Calculations on Sc3AsS3 [Cm] with MACE-MPA-0 (machine-learned potential) yield a B0 of 26 GPa.